DFT results

Task: estimate the r2SCAN-D4//ωB97X-D3(BJ) result for gaseous BiF4 (name: bismuth tetrafluoride) (remark: not checked against measurements).
Answer: ionisation energy (vertical) 11.57 eV, adiabatic ionization energy 11.37 eV, vertical electron affinity (VEA) 4.26 eV, EA_adiab 5.05 eV and vertical detachment energy (VDE) of the anion 5.39 eV

Task: estimate the r2SCAN-D4//ωB97X-D3(BJ) result for gaseous SiEt2Cl2 (name: dichlorodiethylsilane) (remark: not checked against measurements).
Answer: ionisation energy (vertical) 9.68 eV and adiabatic ionization energy 9.21 eV

Q: What does B2GP-PLYP-D3(BJ)//ωB97X-D3(BJ) give for gaseous AlCl2(OH2) (name: aquadichloroaluminium) (remark: not checked against measurements)?
A: The ionisation energy (vertical) is 7.77 eV, the adiabatic ionization energy is 6.25 eV, the vertical electron affinity (VEA) is 0.94 eV, the adiabatic EA (anion relaxes to weakly associated fragments) is 1.89 eV and the VDE of the anion (dissociated into weakly bound fragments) is 3.22 eV.

Task: estimate the ωB97M-V//ωB97X-D3(BJ) result for gaseous tBuI (name: tert-butyl iodide).
Answer: ionisation energy (vertical) 8.94 eV and adiabatic ionization energy 8.76 eV